According to LDA, GeBi<sub>2</sub>S<sub>2</sub>Te<sub>2</sub> (R3m) has a mean atomic volume of 26.5 Å³/atom.

At the r2SCAN+D3(BJ) level, OsHCl<sub>6</sub> (C2/m) shows a mean atomic volume of 22.9 Å³/atom.

At the r²SCAN level, AgAuHgO<sub>4</sub> (P-1) shows a mean atomic volume of 13.1 Å³/atom.

At the PBEsol level, Sr<sub>5</sub>Ta<sub>3</sub>SbO<sub>15</sub> (P3m1) shows a mean atomic volume of 13.3 Å³/atom.

At the HSE06 level, Cu<sub>2</sub>CdSiTe<sub>3</sub>S (Pc) shows a mean atomic volume of 25.8 Å³/atom.

At the MACE-MPA-0+D3(BJ) (machine-learned potential) level, ordered Ba<sub>0.5</sub>Sr<sub>0.5</sub>O (P4/mmm) shows a mean atomic volume of 19.3 Å³/atom.

At the PBEsol level, Au2InSbO4 (P2/m) shows a mean atomic volume of 15.7 Å³/atom.

At the r²SCAN level, Ca<sub>3</sub>Sn<sub>5</sub> (Cmcm) shows a mean atomic volume of 28.3 Å³/atom.

According to HSE06, Ba<sub>2</sub>Cu<sub>2</sub>SO<sub>3</sub> (Fmmm) has a mean atomic volume of 17.6 Å³/atom.

At the r²SCAN level, CuPt<sub>3</sub>Co<sub>4</sub>O<sub>8</sub> (R-3m) shows a mean atomic volume of 10.1 Å³/atom.

At the PET-MAD-S 1.6 (machine-learned potential) level, Hf4Zr2S3 (P-1) shows a mean atomic volume of 19.7 Å³/atom.

At the MACE-MPA-0 (machine-learned potential) level, HfMoN (P4/nmm) shows a mean atomic volume of 13.2 Å³/atom.